Computed values

SrAlTaO5 (C2/c, no. 15), at 600 K
functional: r2SCAN
lattice contribution to the thermal conductivity: 2.4 W m-1 K-1
κ_lat without phonon-isotope scattering: 2.4 W m-1 K-1
polycrystalline lattice thermal conductivity (100 nm grain size): 2.1 W m-1 K-1
phononic thermal diffusivity: 0.85 mm²/s
isochoric heat capacity Cv: 2.85 MJ/(m³ K)
heat-capacity-weighted relative anharmonic linewidth (% of phonon frequency): 4.9

CsGa3S5 (P2_1/c, no. 14), at 600 K
functional: r2SCAN+rVV10
lattice contribution to the thermal conductivity: 0.58 W m-1 K-1
κ_lat without phonon-isotope scattering: 0.58 W m-1 K-1
polycrystalline lattice thermal conductivity (100 nm grain size): 0.51 W m-1 K-1
phononic thermal diffusivity: 0.37 mm²/s
isochoric heat capacity Cv: 1.55 MJ/(m³ K)
heat-capacity-weighted relative anharmonic linewidth (% of phonon frequency): 4.4

Co2(SeO3)F2 (Pnma, no. 62), at 600 K
functional: r2SCAN+U
lattice contribution to the thermal conductivity: 2.7 W m-1 K-1
κ_lat without phonon-isotope scattering: 2.7 W m-1 K-1
polycrystalline lattice thermal conductivity (100 nm grain size): 2.3 W m-1 K-1
phononic thermal diffusivity: 0.86 mm²/s
isochoric heat capacity Cv: 3.19 MJ/(m³ K)
heat-capacity-weighted relative anharmonic linewidth (% of phonon frequency): 4.9

Cu2MgSnSe4 (P-42m, no. 111), at 300 K
functional: r2SCAN
lattice contribution to the thermal conductivity: 5.2 W m-1 K-1
κ_lat without phonon-isotope scattering: 5.2 W m-1 K-1
polycrystalline lattice thermal conductivity (100 nm grain size): 2.5 W m-1 K-1
phononic thermal diffusivity: 3.1 mm²/s
isochoric heat capacity Cv: 1.64 MJ/(m³ K)
heat-capacity-weighted relative anharmonic linewidth (% of phonon frequency): 2.3

Y2CuB4O10 (P2_1/c, no. 14), at 300 K
functional: r2SCAN
lattice contribution to the thermal conductivity: 8.3 W m-1 K-1
κ_lat without phonon-isotope scattering: 8.3 W m-1 K-1
polycrystalline lattice thermal conductivity (100 nm grain size): 5.2 W m-1 K-1
phononic thermal diffusivity: 3.1 mm²/s
isochoric heat capacity Cv: 2.70 MJ/(m³ K)
heat-capacity-weighted relative anharmonic linewidth (% of phonon frequency): 1.2

BaRuTeO6 (P312, no. 149), at 600 K
functional: r2SCAN
phononic part of the thermal conductivity for heat flow along the crystallographic a axis: 3.3 W m-1 K-1
b-axis lattice thermal conductivity: 3.3 W m-1 K-1
κL along c: 1.6 W m-1 K-1

Sr3Si2B6O16 (P-1, no. 2), at 600 K
functional: r2SCAN
phononic part of the thermal conductivity for heat flow along the crystallographic a axis: 3.1 W m-1 K-1
b-axis lattice thermal conductivity: 1.8 W m-1 K-1
κL along c: 3.6 W m-1 K-1

Na2Ba2B10O17(OH)2 (C2, no. 5), at 600 K
functional: r2SCAN
lattice contribution to the thermal conductivity: 1.6 W m-1 K-1
κ_lat without phonon-isotope scattering: 1.6 W m-1 K-1
polycrystalline lattice thermal conductivity (100 nm grain size): 1.6 W m-1 K-1
phononic thermal diffusivity: 0.51 mm²/s
isochoric heat capacity Cv: 3.22 MJ/(m³ K)
heat-capacity-weighted relative anharmonic linewidth (% of phonon frequency): 6.4

Mn2TiS4 (Imma), at 300 K
functional: r2SCAN
remark: metallic, and in good metals electrons carry most of the heat; the lattice part leaves out scattering by electrons, so may be too high
lattice contribution to the thermal conductivity: 2.9 W m-1 K-1
κ_lat without phonon-isotope scattering: 2.9 W m-1 K-1
polycrystalline lattice thermal conductivity (100 nm grain size): 1.9 W m-1 K-1
phononic thermal diffusivity: 1.5 mm²/s
isochoric heat capacity Cv: 1.95 MJ/(m³ K)
heat-capacity-weighted relative anharmonic linewidth (% of phonon frequency): 4.6

Au3SbS3 (R3c, no. 161), at 600 K
functional: r2SCAN
lattice contribution to the thermal conductivity: 0.52 W m-1 K-1
κ_lat without phonon-isotope scattering: 0.52 W m-1 K-1
polycrystalline lattice thermal conductivity (100 nm grain size): 0.45 W m-1 K-1
phononic thermal diffusivity: 0.29 mm²/s
isochoric heat capacity Cv: 1.77 MJ/(m³ K)
heat-capacity-weighted relative anharmonic linewidth (% of phonon frequency): 3.8

Ba2Sc2O5 (Pbam, no. 55), at 600 K
functional: r2SCAN
phononic part of the thermal conductivity for heat flow along the crystallographic a axis: 2.7 W m-1 K-1
b-axis lattice thermal conductivity: 2.2 W m-1 K-1
κL along c: 2.3 W m-1 K-1

LiSr3Be3(BO3)3F4 (R3m, no. 160), at 600 K
functional: r2SCAN
lattice contribution to the thermal conductivity: 1.3 W m-1 K-1
κ_lat without phonon-isotope scattering: 1.3 W m-1 K-1
polycrystalline lattice thermal conductivity (100 nm grain size): 1.3 W m-1 K-1
phononic thermal diffusivity: 0.42 mm²/s
isochoric heat capacity Cv: 3.12 MJ/(m³ K)
heat-capacity-weighted relative anharmonic linewidth (% of phonon frequency): 6.0